Simulation summary

At the PBEsol level, AgMgBO3 in P63/mmc (remark: without LO-TO splitting) shows a top optical phonon of 1221 cm-1.